ZnAlVO4 in Imma
functional: r2SCAN+U
remark: without LO-TO splitting
maximum zone-center phonon frequency (no LO-TO splitting): 712 cm^-1

Cs3W2Cl9 in #194
functional: r2SCAN+U+rVV10
remark: without LO-TO splitting
maximum zone-center phonon frequency (no LO-TO splitting): 326 cm^-1

KEu2I5 in P21/c
functional: r2SCAN+rVV10
remark: without LO-TO splitting
maximum zone-center phonon frequency (no LO-TO splitting): 119 cm^-1

Ta2Co in #140
functional: DFT-r2SCAN
remark: without LO-TO splitting
maximum zone-center phonon frequency (no LO-TO splitting): 327 cm^-1

Ba3Y2WO9 in P-3m1
functional: DFT-r2SCAN
remark: has imaginary modes; without LO-TO splitting
maximum zone-center phonon frequency (no LO-TO splitting): 835 cm^-1

Al2TeSe2 in #109
functional: r2SCAN+rVV10
remark: without LO-TO splitting
maximum zone-center phonon frequency (no LO-TO splitting): 435 cm^-1

Ga2Se2S in Cc
functional: DFT-r2SCAN
remark: without LO-TO splitting
maximum zone-center phonon frequency (no LO-TO splitting): 333 cm^-1

Tl2HgSiSe4 in #121
functional: r2SCAN+rVV10
remark: without LO-TO splitting
maximum zone-center phonon frequency (no LO-TO splitting): 395 cm^-1

Sr2Sc2(B2O5)(BO3)2 in #2
functional: DFT-r2SCAN
remark: without LO-TO splitting
maximum zone-center phonon frequency (no LO-TO splitting): 1368 cm^-1

Sc5SeS4 in #166
functional: DFT-r2SCAN
remark: without LO-TO splitting
maximum zone-center phonon frequency (no LO-TO splitting): 330 cm^-1

SrMnOSe in #11
functional: DFT-r2SCAN
remark: without LO-TO splitting
maximum zone-center phonon frequency (no LO-TO splitting): 606 cm^-1

Li3CeSb2 in #164
functional: DFT-r2SCAN
remark: without LO-TO splitting
maximum zone-center phonon frequency (no LO-TO splitting): 373 cm^-1

Ba4PbCl10 in #166
functional: r2SCAN+rVV10
remark: without LO-TO splitting
maximum zone-center phonon frequency (no LO-TO splitting): 202 cm^-1

švenekite (CaH4As2O8)
functional: DFT-r2SCAN
remark: has imaginary modes; without LO-TO splitting
maximum zone-center phonon frequency (no LO-TO splitting): 3538 cm^-1

YAuOSe in #129
functional: DFT-r2SCAN
remark: has imaginary modes; without LO-TO splitting
maximum zone-center phonon frequency (no LO-TO splitting): 509 cm^-1

CsTeF5 in Pnma
functional: DFT-r2SCAN
remark: without LO-TO splitting
maximum zone-center phonon frequency (no LO-TO splitting): 616 cm^-1

VMoO5 in #85
functional: PBEsol+U
remark: without LO-TO splitting
maximum zone-center phonon frequency (no LO-TO splitting): 966 cm^-1

Ba2(NO3)(OH)3 in #189
functional: DFT-r2SCAN
remark: without LO-TO splitting
maximum zone-center phonon frequency (no LO-TO splitting): 3775 cm^-1

Na4MgSi2Se6 in #5
functional: DFT-r2SCAN
remark: without LO-TO splitting
maximum zone-center phonon frequency (no LO-TO splitting): 532 cm^-1

La2GeNbN5 in #36
functional: DFT-r2SCAN
remark: has imaginary modes; without LO-TO splitting
maximum zone-center phonon frequency (no LO-TO splitting): 788 cm^-1

Ti2AlN MAX phase
functional: DFT-r2SCAN
remark: without LO-TO splitting
maximum zone-center phonon frequency (no LO-TO splitting): 600 cm^-1

cubic Zr2C in #227
functional: DFT-r2SCAN
remark: without LO-TO splitting
maximum zone-center phonon frequency (no LO-TO splitting): 609 cm^-1

MnAu2F8 in #14
functional: r2SCAN+U
remark: without LO-TO splitting
maximum zone-center phonon frequency (no LO-TO splitting): 623 cm^-1

Ba2CuO2Br in R-3m
functional: r2SCAN+rVV10
remark: without LO-TO splitting
maximum zone-center phonon frequency (no LO-TO splitting): 650 cm^-1

Ga(SO4)F in C2/c
functional: DFT-r2SCAN
remark: without LO-TO splitting
maximum zone-center phonon frequency (no LO-TO splitting): 1209 cm^-1

SrAu2P4 in #70
functional: DFT-r2SCAN
remark: without LO-TO splitting
maximum zone-center phonon frequency (no LO-TO splitting): 453 cm^-1

CsY(SeO3)2 in #205
functional: DFT-r2SCAN
remark: without LO-TO splitting
maximum zone-center phonon frequency (no LO-TO splitting): 869 cm^-1

Cr3Si-type Mo3Si
functional: DFT-r2SCAN
remark: without LO-TO splitting
maximum zone-center phonon frequency (no LO-TO splitting): 339 cm^-1

Mg5MnS6 in #12
functional: DFT-r2SCAN
remark: without LO-TO splitting
maximum zone-center phonon frequency (no LO-TO splitting): 345 cm^-1

BaCa3Te4 in #194
functional: r2SCAN+rVV10
remark: without LO-TO splitting
maximum zone-center phonon frequency (no LO-TO splitting): 219 cm^-1

Ba3Al2As4 in #62
functional: r2SCAN+rVV10
remark: without LO-TO splitting
maximum zone-center phonon frequency (no LO-TO splitting): 375 cm^-1

AgBi2Se3Cl in #11
functional: r2SCAN+rVV10
remark: without LO-TO splitting
maximum zone-center phonon frequency (no LO-TO splitting): 196 cm^-1